crystal & symmetry & case & theory & remark & result \\
\hline
skutterudite-type NiSb$_3$ & - & r²SCAN geometry & r2SCAN meta-GGA & - & product ρλ of resistivity and mean free path (constant mean free path) 17.2 ×10⁻¹⁶ Ω m² \\
the gas-phase dissociative electron attachment e⁻ + GeH3(SMe) → GeH3 + SMe⁻ & - & - & CCSD(T)//ωB97X-D3(BJ) & not checked against measurements & thermochemical threshold energy at 0 K 1.35 eV \\
Mg-doped tetragonal (P42/nmc) HfO$_2$ with Mg on 9.38% of cation sites and compensating vacancies on 4.69% of O sites & - & fully relaxed, single Hf$_{29}$Mg$_3$O$_{61}$ SQS & r2SCAN meta-GGA & the same calculation in r2SCAN+rVV10 missed its lab check; the tetragonal cell is distorted, and is tetragonal only on average; nearer to cubic than to tetragonal & energy relative to the polar Pca21 phase -21.5 meV per formula unit \\
amorphous InGaZnO4 of low density (5.24 g/cm³) & - & O atom (bonded to 1 In, 1 Ga and 1 Zn; 2.92 Å from the defect) at an O vacancy holding two H (charge 0; as two H on metals; the missing O was bonded to 1 In, 1 Ga and 1 Zn; nearest metals Ga at 1.7 Å, Zn at 1.8 Å, In at 2.7 Å, Zn at 2.8 Å and In at 3.5 Å) & HSE06 on r2SCAN geometries & such values missed their lab check; a learned potential made the glass & quadrupole coupling C_Q of ¹⁷O 4.88 MHz \\
MeSH adsorbed on bare CoSi2(111), ending in a Si-Co-Si trilayer & - & molecular adsorption, coverage 0.91 nm⁻² & RPBE & - & shortest bond from adsorbate S to surface Co 2.29 Å \\
bare WC(0001), ending in W & - & surface W atom (bonded to 6 C; 2.8 Å below the surface's top heavy atom; one of 12 alike) & PBEsol ΔSCF on r2SCAN+rVV10 geometries & its lab check passed, but had no case like this; the slab is probably too thin, so it may be 0.4 eV off; its calibration, in a metal, may not carry over & core-level W 4f7/2 binding energy (from the Fermi level, calibrated to one measured line) 31.71 eV \\
molybdenum monocarbide (MoC) & P-6m2, No. 187 & Co diffusion by exchange with a vacancy, substituting for Mo, as a complex with a vacant Mo site & PBEsol on r2SCAN geometries & - & magnetic moment of Co (at the transition state) 0.0 μB \\
tantalum nitride (TaN) & P-6m2, No. 187 & unsupported 1.76-nm-thick nanosheet with (11-20) faces, made, 12 monolayers & PBEsol on rescaled r2SCAN geometries & - & density of states at the Fermi level 0.234 states/(eV atom) \\
carbon (C) & Fd-3m, No. 227 & Al–B defect pair ($\mathrm{Al_{C}}$–$\mathrm{B_{C}}$), energetically preferred configuration in each charge state & HSE06 hybrid DFT & - & transition level above the valence band top at a hydrostatic volume change of -1.5% (0/-1) 2.307 eV; transition level above the valence band top at a hydrostatic volume change of +1.5% (0/-1) 2.238 eV; transition level above the valence band top at -2% biaxial strain in the (001) plane in the most favourable orientation (0/-1) 2.242 eV; transition level above the valence band top at +2% biaxial strain in the (001) plane in the most favourable orientation (0/-1) 1.967 eV; transition level above the valence band top at -1% strain under uniaxial stress along [110] in the most favourable orientation (0/-1) 2.271 eV; transition level above the valence band top at +1% strain under uniaxial stress along [110] in the most favourable orientation (0/-1) 2.211 eV \\
short-circuited TiN(111)/wz-AlN(0001)/TiN(111) heterostructure with each electrode terminated by its Ti plane & - & 10 cation planes thick, rock-salt TiN strained to fit the film, abrupt single-domain model, at the interface that the polarization points away from & r2SCAN+rVV10 & not checked against measurements & distance from the film's outermost cations to the electrode's first plane 2.62 Å; buckling of the electrode's first plane 0.00 Å; Bader charge of the nearer half of the electrode 5.34 e/nm²; mean Bader charge of the film's outermost N -2.27 e; greatest height of the film's N beyond its outermost cations 0.58 Å \\
t-phase (P42/nmc) HfO$_2$ with an uncompensated O-vacancy concentration of 1.56% of O sites & - & Hf$_{32}$O$_{63}$ supercell in its lowest-energy orientation, clamped to the 0% biaxially strained (001) plane of the polar phase & DFT-LDA & not checked against measurements & mean optical permittivity 5.37 \\
C$_2$H$_6$(ads) → C$_2$H$_5$(ads) + H(ads) on NiAl(110) with mixed Al/Ni termination & - & - & optB88-vdW//rev-vdW-DF2 & the same calculation in rev-vdW-DF2 missed its lab check & activation barrier from the adsorbed reactant 1.42 eV; energy of the transition state relative to the gas-phase reactant 1.17 eV \\
reaction NiCp(NO)* → Ni(Cp)* + NO* on Ni/Si-terminated NiSi(010) (axes b < a < c) & - & - & harmonic transition-state theory on r2SCAN+rVV10//rev-vdW-DF2 & the same calculation in rev-vdW-DF2 missed its lab check on barriers & log10 of the forward rate constant in s⁻¹ (200 °C) 10.0; log10 of the forward rate constant in s⁻¹ (300 °C) 10.5; log10 of the forward rate constant in s⁻¹ (400 °C) 10.8; log10 of the backward rate constant in s⁻¹ (300 °C, per site at unit coverages) 3.6; log10 of the reaction probability per collision from the gas (300 °C) 0.0 \\
a-MoO$_3$ with 4.1 OH/nm² (Mo native oxide model) & - & reaction Hf(NMe2)4 → Hf(NMe2)3* + NMe2* (Hf(NMe2)4 = tetrakis(dimethylamido)hafnium) at a full inhibitor layer of (dimethylamino)trimethylsilane (bound by SiMe3(NMe2) + H* → SiC3H9* + C2H7N; 2.7 per nm²), cell footprint 1.46 nm² & r2SCAN+rVV10 & not checked against measurements; a surface atom is drawn up, over an unknown barrier; from a constrained structure, not a true saddle; one patch of a glass that a learned potential made & transition-state energy (relative to the separated reactants) -0.20 eV; activation barrier (from the adsorbed state) 0.60 eV; shift of the transition-state energy by the inhibitor (inhibited less uninhibited surface, each at its best site) 1.06 eV \\
diamond cubic silicon & - & substitutional Cu ($\mathrm{Cu_{Si}}$), charge 0, spin 1/2, about Cs symmetry, nucleus: Si with 4 Si at 2.35 to 2.36 Å, 3.86 Å from the atom with the most spin, mean of 2 alike & HSE06 hybrid DFT & not the lowest state that a search found; not HSE06's ground state; may be spin-contaminated; sensitive to the k-mesh & net spin on the atom (in its Voronoi cell) 0.030 electrons; net s spin on the atom (in its PAW sphere) 0.002 electrons; net p spin on the atom (in its PAW sphere) 0.013 electrons; net d spin on the atom (in its PAW sphere) 0.001 electrons \\
molybdenum (Mo) & Im-3m, No. 229 & under uniaxial tension along [111], all other stress components relaxed & DFT (PBEsol) & - & true tensile stress (at 1% tensile strain) 2.77 GPa; true tensile stress (at 2.5% tensile strain) 6.54 GPa; true tensile stress (at 5% tensile strain) 11.8 GPa; true tensile stress (at 7.5% tensile strain) 16.4 GPa; true tensile stress (at 10% tensile strain) 20.3 GPa; true tensile stress (at 12.5% tensile strain) 23.2 GPa \\